Calculated properties

tetragonal MnIn₃Cl₅ (space group I4/mcm) was studied in r2SCAN+U+rVV10 shifted to the HSE06 gap, where its n(E ⊥ c) at 589 nm equals 2.45 and its n (E ∥ c, λ = 589 nm) equals 2.24.
Within DFT-r2SCAN, Aurivillius-phase BaBi₂Nb₂O₉ is found to have a mean atoms-in-molecules (AIM) charge on Ba of 1.58 e, a mean atoms-in-molecules (AIM) charge on Bi of 1.99 e, a mean atoms-in-molecules (AIM) charge on Nb of 2.86 e and a mean atoms-in-molecules (AIM) charge on O of -1.25 e.
monoclinic ScSbO₃ (space group C2/c) was studied in DFT-r2SCAN, where its energy separation between the two highest valence bands equals 0.00 eV.
Within r2SCAN+rVV10, monoclinic NpSn₂F₈ (space group C2/m) is found to have a spin splitting between the valence band edges of 0.78 eV and a CBM offset between the two spin channels of 0.91 eV.